Simulation summary

- gaseous Co(NH2)2Cl2: ωB97X-D3(BJ) (remark: a ground state's spin is unsure) μ_tot 7.32 D
- amorphous In-Zn-O with In:Zn = 1:5, O atom (neighbours Zn at 1.89 Å (which has 3 O), Zn at 1.94 Å (4 O), Zn at 1.98 Å (4 O), Zn at 2.00 Å (4 O); 3.04 Å from the defect) at an O vacancy (charge +2; the missing O was bonded to 1 In and 3 Zn; nearest metals Zn at 2.4 Å, Zn at 2.5 Å, Zn at 2.7 Å, Zn at 3.1 Å and In at 3.1 Å): r²SCAN with half a core hole (remark: such values missed their lab check; a learned potential made the glass; includes a lasting rearrangement of the glass) O K-edge XAS onset shift vs. the same atom in the defect-free structure -0.24 eV, O K-edge XAS spectral centroid relative to that of the same atom in the absence of the defect 0.17 eV
- decomposition of *HCOOH to *HCO and *OH on CH2CHCH2-modified Ir(211) (CH2CHCH2 coverage 1.8 nm⁻²), 1.09 nm² cell: RPBE//rev-vdW-DF2 (remark: not checked against measurements) energy change of the surface reaction, each species adsorbed on its own -0.73 eV
- amorphous AlOF, ligand transfer F* + Si(CH3)3(NMe2) → NMe2* + SiF(CH3)3, which hands NMe2 to a top Al atom (originally bonded to 4 F and 2 O), 1.39 nm² cell: r²SCAN+rVV10 (remark: one site of one small amorphous model; the starting site has a lower form) r(N–Al) for the newly formed bond, product 2.12 angstrom
- amorphous In-Ga oxide (In:Ga = 2:1), O atom (bonded to 2 In and 2 Ga; to 1 In and 2 Ga without the defect; 2.85 Å from the defect) at an O vacancy (charge +2; the missing O was bonded to 4 In; nearest metals In at 2.1 Å, In at 2.2 Å, In at 2.4 Å, In at 2.7 Å and In at 3.2 Å): r²SCAN (remark: not checked against measurements; a learned potential made the glass; without the cell's charged background, about 0.2 eV higher per unit of positive charge; with the core hole its sign may differ) initial-state contribution to the O 1s binding energy shift from the average over O atoms in the defect-free film 0.51 eV, ΔEB(O 1s, initial state) with respect to the same site in the defect-free cell 0.58 eV
- amorphous Ga-Zn oxide (Ga:Zn = 5:1), Ga atom (bonded to 4 O; 3.16 Å from the defect) at an O vacancy (charge 0; the missing O was bonded to 2 Ga and 1 Zn; nearest metals Ga at 1.6 Å, Ga at 1.6 Å, Zn at 2.3 Å, Ga at 2.9 Å and Ga at 3.2 Å): r²SCAN (remark: not checked against measurements; a learned potential made the glass; with the core hole its sign may differ) initial-state contribution to the Ga 1s binding energy shift from the average over Ga atoms in the defect-free film 0.08 eV, ΔEB(Ga 1s, initial state) with respect to the same site in the defect-free cell -0.03 eV
- monoclinic HfO2 (P21/c), C on O's site next to Y on Hf's site, in its lowest form at each charge: HSE (remark: not checked against measurements) hydrostatic strain-induced shift in formation energy for charge state q = +3 at ΔV/V = -1.5%, with EF at the valence band maximum 129 meV, hydrostatic strain-induced shift in formation energy for charge state q = +3 at ΔV/V = +1.5%, with EF at the valence band maximum -193 meV, change in defect formation energy at +2% biaxial strain in the (001) plane for charge state +3, with the Fermi level at the VBM -543 meV, formation energy change ΔE_form at the VBM for defect charge +3 (uniaxial stress ∥ [100], -1% strain) -4 meV, formation energy change ΔE_form at the VBM for defect charge +3 (uniaxial stress ∥ [100], +1% strain) -19 meV
- HCl-covered tetragonal SrTiO3(001), SrO-terminated, at 7.4 HCl per nm², starting from the bare surface, 1.21 nm² cell: r²SCAN+rVV10 (remark: a rebuilt layer, which a real surface needn't reach) Bader charge before modification (mean), lifted surface O bonded to 2 added H -1.39 e, mean Bader charge after the modification, lifted surface O bonded to 2 H of the added atoms -1.23 e